compound  symmetry  system  method  remark  formation energy from the elements [eV atom⁻¹]
BiAg2NaTe4  I-42m  -  DFT (PBE)  doubtful: it includes the strain energy of another functional's geometry  -0.2
NiAu  P4/mmm  spins ferromagnetic  DFT (PBEsol)  doubtful: it includes the strain energy of another functional's geometry  0.1